First-principles data

Crystal & Case & Theory & Remark & Transition level above valence band of 4H-SiC (0/-1) [eV] & Transition level below conduction band of 4H-SiC (0/-1) [eV] & Transition level above valence band of amorphous SiO2 (0/-1) [eV] & Transition level below conduction band of amorphous SiO2 (0/-1) [eV] \\
\hline
interstitial C near the interface between nitrided SiO$_{2}$ and the polar faces of 4H-SiC & 5.5 Å into the amorphous SiO2 from interface 1, the Si face, (0001), of 4H-SiC against nitrided SiO2, bonded to 1 O + 1 Si at charge +2, bonded to 1 O + 2 Si at charge -1 & HSE06 hybrid DFT & one site in one model; one charge is only metastable; includes a wider rearrangement of the stack; the defect moves or rebonds away from this site; this method missed its lab check & 3.21 & -0.07 & 5.72 & 1.76 \\